r2SCAN meta-GGA predicts that O6 Sn1 Sr2 Zr1 [Fm-3m] has an E_form of -3.02 eV per atom.
rev-vdW-DF2 predicts that TaSiCSn [P3m1] has an E_form of 0.71 eV per atom.
DFT (PBE) gives PbCd2SSe2 [Imm2] an E_form of -0.53 eV per atom.
SevenNet-l3i5 (machine-learned potential) predicts that ordered VS1.75Se0.25 [R3m] has an E_form of -0.77 eV per atom.